Calculated properties

[r²SCAN] rhombohedral Al2PtIr (#166), 4:4 superlattice: D_calc = 13.16 g cm⁻³, average nearest-neighbour interatomic distance = 2.587 Å, unit-cell parameter a = 4.279 Å, c-axis length = 42.13 Å, average distance d_avg from Ir to the 8 nearest atoms = 2.613 Å, average distance d_avg from Pt to the 8 nearest atoms = 2.637 Å
[GGA-PBEsol] tetragonal Na2K2PoTe (#99), 1:1 superlattice: modulus of rigidity (Hill average) = 9.43 GPa, polycrystalline Young's modulus (Hill) = 23.89 GPa, highest phonon frequency at q = 0 for the cell used in the calculation = 184.8 cm-1, median energy of optical transitions = 4.310 eV, ν_VRH = 0.267, isotropic aggregate VP = 2.866 km/s
[M06] monoclinic BiSbNb2O8 (#8), 1:1 superlattice: median energy of optical transitions = 7.913 eV
[MACE-MPA-0 (machine-learned potential)] FeCoGaGe (P4/mmm), 2 + 2 superlattice: formation energy per atom = -0.10 eV/atom
[r²SCAN+D3(BJ)] monoclinic SnZrS2TeSe (#6), 2:2 superlattice: D_calc = 5.074 g cm⁻³, average nearest-neighbour interatomic distance = 2.624 Å, unit-cell parameter a = 6.702 Å, cell length b = 3.754 Å, c-axis length = 25.01 Å, β angle of the conventional unit cell = 90.07 °
[r²SCAN] tetragonal Cu2Cs3I (#123): unit-cell parameter a = 4.587 Å, c-axis length = 12.44 Å, D_calc = 4.141 g cm⁻³, average nearest-neighbour interatomic distance = 3.377 Å, average distance from Cu to the nearest atom = 2.488 Å
[G0W0+BSE] cubic perovskite AlYO3: R(589 nm) = 13.14 %, index of refraction at 589 nm = 2.137 [experiment: AlYO3 (Pnma): refractive index 1.938 (at 589 nm)]
[r²SCAN] monoclinic BiCaSbO4 (#12), 2:2 superlattice: strong optical absorption onset E_onset at 10 μm⁻¹ = 3.647 eV, R(589 nm) = 16.25 %, index of refraction at 589 nm = 2.351, k at 589 nm = 0.000, index of refraction at 193 nm = 2.139, k at 193 nm = 1.350
[SevenNet-0 (machine-learned potential)] tetragonal V2Ta2GeSi (#99): volume per atom = 15.1 Å^3/atom
[PBEsol+DMFT] tetragonal AuFeY2 (#123): calculated E_gap = 0.00 eV
[GGA-PBEsol] orthorhombic Zn2Mg2SSe3 (#42), 1:1 superlattice: volume per atom = 23.3 Å^3/atom
[GGA-PBEsol] hexagonal SnAlTi6 (#187), 1:1 superlattice: volume per atom = 16.8 Å^3/atom
[GGA-PBEsol] tetragonal SnMg2SrGe (#107), 3:3 superlattice: volume per atom = 25.2 Å^3/atom
[PBEsol+DMFT] Ru2Co2Cu2AlGa (P4mm), 1 + 1 superlattice: largest paramagnetic-state d-shell local moment at long times = 0.584 Bohr magnetons, maximum instantaneous local moment of a d shell = 1.530 Bohr magnetons, effective mass enhancement = 1.649
[HSE06] MgNbCo2 (Fm-3m): calculated E_gap = 0.00 eV
[GGA-PBEsol] monoclinic ordered YSn0.5Ge0.5 (#12), 4:4 superlattice: density of electronic states g(E) within roughly 0.4 eV on either side of the Fermi level = 0.532 states/eV per atom